{"formula": "ordered Cd0.2Zn0.8S (100) surface", "sg": "No. 44", "case": "7.7 Å thick film", "xc": "r2SCAN", "ionization potential [eV]": 6.32}
{"formula": "SrSbS2I (110) surface", "sg": "No. 11", "case": "16.8 Å thick film", "xc": "PBEsol", "ionization potential [eV]": 5.81}
{"formula": "Cu2HgSiSSe3 (010) surface", "sg": "No. 8", "case": "8.0 Å thick film", "xc": "MS-PBEl", "ionization potential [eV]": 5.52}
{"formula": "IrSiTe (010) surface", "sg": "No. 14", "case": "9.4 Å thick film", "xc": "PBEsol", "ionization potential [eV]": 4.90}